Simulation summary

GGA-PBEsol predicts that the (110) surface of LiAlSe2 in I-42d (4.1 Å film) has an ionization energy of 6.29 eV. HSE12s predicts that a (11-20) slab of Pb3Se2Te in P-3m1, #164 (8.8 Å thick layer) has an ionization energy of 5.14 eV. mTASK predicts that a sheet of SnSSe in C2/m, #12 (1-layer) has an ionization energy of 6.52 eV. HSE12 gives a (001) slab of SnRbCl2I in P21/m, #11 (8.2 Å thick layer) (remark: doubtful: the cell's symmetry or starting geometry may have kept it from a lower structure) an ionization energy of 5.76 eV. GGA-PBEsol gives a (100) slab of AlMg2NaS4 in I-42m, #121 (6.0 Å thick layer) an ionization energy of 5.74 eV. DFT-LDA gives the (100) surface of NaIO3 in Pnma (6.4 Å film) an ionization energy of 6.95 eV. rVV10 gives a sheet of ScPS4 (scandium thiophosphate) in P-1, #2 (number of layers: 2) an ionization energy of 6.51 eV. DFT-LDA predicts that a sheet of CdAt2 in P-3m1, #164 (number of layers: 2) has an ionization energy of 6.07 eV. mBEEF predicts that the (11-20) surface of KLaS2 in R-3m (12.7 Å film) has an ionization energy of 4.81 eV. HISS predicts that a (11-20) slab of SnGe4SSe4 in R3m, #160 (3.9 Å thick layer) has an ionization energy of 5.47 eV. r²SCAN gives a (010) slab of TiCs2F4Cl2 in C2/m, #12 (10.3 Å thick layer) an ionization energy of 7.44 eV. HISS gives a (110) slab of CaSr4O5 in I4/m, #87 (16.9 Å thick layer) an ionization energy of 4.67 eV. GGA-PBEsol gives a (001) slab of SnGa2CdO6 in C2/c, #15 (5.5 Å thick layer) an ionization energy of 6.16 eV. r²SCAN predicts that a (11-20) slab of CuMgP in P63mc, #186 (9.9 Å thick layer) (remark: doubtful: the cells may differ in a second way, such as a distortion that only some of them made, so their differences needn't come from the stated change) has an ionization energy of 4.06 eV. HISS gives a (11-20) slab of InCdAsS in R3m, #160 (12.7 Å thick layer) an ionization energy of 5.95 eV. N12 predicts that a (110) slab of HfRb4Te4 in I-42m, #121 (20.9 Å thick layer) has an ionization energy of 3.82 eV. DFT-LDA predicts that a neutral vacancy on the Se sublattice (VSe) in a sheet of Mo2SSeTe2 (36 atoms/cell) (remark: doubtful) has an ionization energy of 5.26 eV. r²SCAN predicts that a (11-20) slab of pilsenite (Bi4Te3) (9.0 Å thick layer) has an ionization energy of 4.20 eV. GGA-PBEsol gives the (100) surface of B5As3Sb2 in C2 (11.7 Å film) an ionization energy of 5.25 eV. HSE06+D3(BJ) predicts that a sheet of AsP in P21/m (2 layers) has an ionization energy of 5.79 eV. HSE predicts that a (010) slab of ZnHgMgS3 in Imm2, #44 (6.0 Å thick layer) has an ionization energy of 6.21 eV. rev-vdW-DF2 predicts that the (100) surface of Mg2ZnSSe2 in Cmc21 (18.5 Å film) has an ionization energy of 6.18 eV. GGA-PBEsol predicts that a (010) slab of GaSc3N4 in C2/m, #12 (6.2 Å thick layer) has an ionization energy of 3.93 eV. GGA-PBEsol gives a (100) slab of MnSr2O3Cl in P4/nmm, #129 (7.7 Å thick layer) an ionization energy of 3.32 eV. r²SCAN gives a (110) slab of K4CsH5 in C2/m, #12 (11.5 Å thick layer) an ionization energy of 3.46 eV. r²SCAN predicts that a (10-10) slab of AuYbSb in P63mc, #186 (8.1 Å thick layer) (remark: 4f levels left out) has an ionization energy of 4.42 eV. Experimentally, InSb (F-43m) has an ionisation energy of 4.8 eV (photoemission threshold). GAM predicts that the (101) surface of InSb in P42/mnm (12.0 Å film) has an ionization energy of 4.60 eV. vdW-DF3-opt2 gives a sheet of In2Si2Te5S (remark: doubtful) an ionization energy of 5.51 eV. HSEsol predicts that Y on the La site (YLa) in a sheet of LaFI2 (1 of 9 replaced) has an ionization energy of 7.10 eV. r²SCAN gives a (010) slab of BiMnS2Cl in Pnma, #62 (3.8 Å thick layer) (remark: not the ground state) an ionization energy of 5.91 eV. r²SCAN gives a (100) slab of AuRbSeS2 in C2/c, #15 (12.1 Å thick layer) an ionization energy of 5.03 eV. GGA-PBEsol predicts that the (001) surface of LiInSi2O6 in C2/c (5.1 Å film) has an ionization energy of 6.06 eV.